Calculated properties

formula; symmetry; method; remark; E_form [eV atom⁻¹]
Nb₃Zn; Pmm2, #25; revTPSS; doubtful: it includes the strain energy of another functional's geometry; 0.14
Ga3Al2As2Sb3; Imm2; GGA-PBE; doubtful: it includes the strain energy of another functional's geometry; -0.22
GeSi₁₁; C222, #21; LDA; doubtful: it includes the strain energy of another functional's geometry; 0.22
Al8Se5S3; P3m1; PBEsol+D3; doubtful: it includes the strain energy of another functional's geometry; -0.75
PbGe2S3; P-3m1; PW91; doubtful: it includes the strain energy of another functional's geometry; -0.31
ordered Ga₀.₅Al₁.₅S₃; Cm, #8; r²SCAN; -; -1.12
InAlSe3; R-3c; LDA; -; -0.58
InGaNAs; R3m, #160; GGA-PBE; -; -0.05